DFT results

rev-vdW-DF2 gives the reaction SiHOC(CH3)(CHC(CH3)(O))* → acac* + SiH* on Ir(100) (acac: acetylacetonate) an O-Si bond length in the transition state (breaking bond) of 2.09 angstrom, a ν<sub>imag</sub> of the transition state (magnitude, slab frozen) of 121 1/cm, a Bader charge on the adsorbate in the transition state (net) of 0.28 e and a ZPE(TS) − ZPE(reactant state) of -0.01 eV.